First-principles data

* C14H12O8S4 in P-1, pressurized to 3 GPa: HSE06+D3(BJ) theoretical band gap 1.5 eV